Formula, Case, Method, Remark, +1/0 trap level above the valence band edge of amorphous Al2O3 [eV], 0/-1 trap level above the valence band edge of amorphous Al2O3 [eV]
H_i point defect near the interface of a-Al2O3 on a-SiO2, "distance to interface 1 = 5.1 Å, in a-SiO2, CN(O) = 1 at q = +1, CN(Si) = 1 at q = -1", TASK, one site in one model; a metastable level in HSE06; its depth differs with its charge; the same calculation in HSE06 missed its lab check, 4.05, 1.25